Crystal & Space group & Case & Method & Result \\
\hline
Zn2PbSiAs4 & I-4 & temperature: 900, bands: hse06, carriers: holes, doping: 19 & r2SCAN's bands fitted to HSE06's (with spin-orbit coupling) & band gap of the bands used, in HSE06 with spin-orbit coupling 0.59 eV \\
ordered In$_{0.25}$Al$_{0.75}$N & Cm, monoclinic & - & r2SCANh & energy of formation -1.18 eV/atom \\
Cu$_{2}$Al$_{2}$Te$_{3}$Se & C2, monoclinic & - & perturbation theory (r2SCAN) & electronic permittivity, as AMSET was given it 8.3 \\
(131) Mn$_{3}$Pd$_{7}$ surface & Cmmm, orthorhombic & - & r2SCAN+rVV10 & surface energy 1.98 J/m2 \\
KCo4Sb12 & Im-3 & (100) surface & DFT-r2SCAN & surface energy 0.75 J/m2 \\
YCo3Ni2 & Cmmm & - & DFT-r2SCAN & density 7.77 g/cm³; energy above competing phases 58 meV/atom; cohesive energy 4.74 eV/atom; states at Fermi level 0.79 per eV per atom \\
Sb$_{16}$Te$_{3}$ & R$\bar{3}$m, rhombohedral & - & Meep, on r2SCAN+rVV10 & wire-grid extinction ratio at 193 nm 8.6 dB; wire-grid transmittance at 193 nm 24 % \\
Sr$_{3}$InP$_{3}$ & Pnma, orthorhombic & - & DFT-HSE06 & lattice thermal conductivity along a at 300 K by the Boltzmann equation in HSE06 1.25 W/(m K); lattice thermal conductivity along b at 300 K by the Boltzmann equation in HSE06 2.95 W/(m K); lattice thermal conductivity along c at 300 K by the Boltzmann equation in HSE06 1.51 W/(m K); free path beyond which half of the heat is carried at 300 K by the Boltzmann equation in HSE06 20.4 nm; mean lattice thermal conductivity with one isotope of each element at 300 K by the Boltzmann equation in HSE06 1.91 W/(m K); share of the heat-carrying phonons' scattering that is by four-phonon collisions at 300 K by the Boltzmann equation in HSE06 7.7 % \\
Ti$_{5}$CuSb$_{3}$ & P6$_{3}$/mcm, hexagonal & - & DFT-r2SCAN & volume 17.5 Å³/atom \\
delta-strontium metasilicate & - & temperature: 300 & DFT-HSE06 & lattice thermal conductivity in its best direction at 300 K by the Boltzmann equation in HSE06 2.85 W/(m K); mean lattice thermal conductivity with one isotope of each element at 300 K by the Boltzmann equation in HSE06 2.20 W/(m K); share of the heat-carrying phonons' scattering that is by four-phonon collisions at 300 K by the Boltzmann equation in HSE06 6.2 %; free path beyond which half of the heat is carried at 300 K by the Boltzmann equation in HSE06 28.0 nm; lattice thermal conductivity along a at 300 K by the Boltzmann equation in HSE06 2.11 W/(m K); lattice thermal conductivity along b at 300 K by the Boltzmann equation in HSE06 2.17 W/(m K) \\
NiHfBr$_{6}$ & P$\bar{3}$1c, trigonal & - & Boltzmann equation in the hybrid HSE06+D3 & share of the lattice thermal conductivity that is tunnelling between modes at 300 K by the Boltzmann equation in HSE06 7.83 %; mean width of the phonons, as a share of their frequency, in HSE06 at 300 K 2.7 % \\
LuNiO3 & Pnma & - & Meep, on r2SCAN with the gap of HSE06 & wire-grid extinction ratio at 193 nm 14.9 dB; wire-grid transmittance at 193 nm 42 % \\